{"compound": "ordered In0.75Al0.25P0.5Sb0.5", "space_group": "Pm", "method": "r2SCAN meta-GGA", "enthalpy of formation [eV/atom]": -0.28}
{"compound": "Al1 In1 S3", "space_group": "Pm-3m", "method": "SevenNet-0 (machine-learned potential)", "enthalpy of formation [eV/atom]": -0.27}
{"compound": "Hf1 O4 Sn1", "space_group": "P-4m2", "method": "r2SCAN meta-GGA", "enthalpy of formation [eV/atom]": -2.80}
{"compound": "O5 Rb4 W1", "space_group": "I4", "method": "HSE06 hybrid DFT", "enthalpy of formation [eV/atom]": -1.87}
{"compound": "CuAlS2", "space_group": "P42/m", "method": "DFT (PBEsol)", "enthalpy of formation [eV/atom]": -0.67}
{"compound": "As1 Hg1 Sb1 Si1", "space_group": "I212121", "method": "DFT (PBEsol)", "enthalpy of formation [eV/atom]": 0.09}
{"compound": "C28H14O6", "space_group": "P21/c", "method": "PBEsol+D3", "remark": "doubtful: it includes the strain energy of another functional's geometry", "enthalpy of formation [eV/atom]": -0.13}
{"compound": "Cd3 Mn1 Te4", "space_group": "R3m", "method": "r2SCAN meta-GGA", "enthalpy of formation [eV/atom]": -0.56}
{"compound": "ordered InP0.2As0.8", "space_group": "I4/mmm", "method": "AM05", "remark": "doubtful: it includes the strain energy of another functional's geometry", "enthalpy of formation [eV/atom]": -0.04}
{"compound": "Hf1 S8 Sn3", "space_group": "P3m1", "method": "DFT-LDA", "remark": "doubtful: it includes the strain energy of another functional's geometry", "enthalpy of formation [eV/atom]": -0.81}
{"compound": "Bi1 Hf1 La1 O6", "space_group": "P312", "method": "DFT (PBEsol)", "enthalpy of formation [eV/atom]": -2.55}
{"compound": "VHfTaS6", "space_group": "R-3", "system": "R-3 order with 0% unlike pairs", "method": "rev-vdW-DF2", "enthalpy of formation [eV/atom]": -1.27}
{"compound": "Cd1 Mg2 Te3", "space_group": "I4/mmm", "method": "r2SCAN+SOC", "remark": "doubtful: it includes the strain energy of another functional's geometry", "enthalpy of formation [eV/atom]": -0.77}
{"compound": "As1 B1 Ga1 P1", "space_group": "R3m", "method": "r2SCAN meta-GGA", "enthalpy of formation [eV/atom]": -0.20}
{"compound": "C5 Hf3 Mo1 V1", "space_group": "Cm", "method": "r2SCAN meta-GGA", "enthalpy of formation [eV/atom]": -0.72}
{"compound": "Ge2 Ni3 Pd1", "space_group": "P4mm", "method": "mBEEF", "enthalpy of formation [eV/atom]": -0.42}
{"compound": "Ag2 La1 S4 Y1", "space_group": "I-4m2", "method": "PET-MAD-S 1.6 (machine-learned potential)", "enthalpy of formation [eV/atom]": -1.59}
{"compound": "Cu3 Pd3 V2", "space_group": "Fmmm", "method": "HSE06 hybrid DFT", "enthalpy of formation [eV/atom]": -0.30}
{"compound": "C1 Ca2 Fe2 Pb2", "space_group": "C2/m", "method": "PET-OMat-S (machine-learned potential)", "enthalpy of formation [eV/atom]": -0.05}
{"compound": "Ga1 N6 Sc2 Y3", "space_group": "Pmm2", "method": "SCAN", "remark": "doubtful: it includes the strain energy of another functional's geometry", "enthalpy of formation [eV/atom]": -1.68}
{"compound": "Y2GaAlN4", "space_group": "C2/m", "method": "DFT (PBEsol)", "enthalpy of formation [eV/atom]": -1.17}
{"compound": "Co2 Ta1 W1", "space_group": "P21/m", "method": "DFT (PBEsol)", "enthalpy of formation [eV/atom]": -0.06}
{"compound": "Ge2 Li2 Se3", "space_group": "C2/m", "method": "rVV10", "remark": "doubtful: it includes the strain energy of another functional's geometry", "enthalpy of formation [eV/atom]": -0.61}
{"compound": "BaSr2PdO5", "space_group": "Immm", "method": "DFT (PBEsol)", "enthalpy of formation [eV/atom]": -2.15}